formula	symmetry	system	functional	remark	surface formation energy [J/m2]
(1 1 0) IrMnMoSi surface	F$\bar{4}$3m, #216	thickness t = 6.3 Å	vdW-DF	doubtful: it includes the strain energy of another functional's geometry	2.14
PdNiIn3	P-3m1	(11-20) surface, 6.7 Å film	MACE-MPA-0 (machine-learned potential)	-	0.76
(10$\bar{1}$0) RhLiSe$_{2}$ surface	P$\bar{3}$m1, #164	thickness t = 16.3 Å	r2SCAN	-	0.80
(0 0 1) Cu$_{3}$AuPd surface	C2/c, #15	thickness t = 6.5 Å	PBEsol	-	1.46
(0 1 0) Sc$_{6}$GeTe$_{5}$ surface	C2/m, #12	thickness t = 12.2 Å	HSE06	doubtful: it includes the strain energy of another functional's geometry	0.60
(1 0 0) IrCaB surface	C2/m, #12	thickness t = 10.4 Å	PET-OMAD-S (machine-learned potential)	doubtful	1.82
(1 1 0) AuLa$_{5}$ surface	P4/mmm, #123	thickness t = 10.5 Å	optPBE-vdW	doubtful: it includes the strain energy of another functional's geometry	0.83
La2Pt3NiIn2	P3m1	(11-20) surface, 4.6 Å film	r2SCAN	-	1.00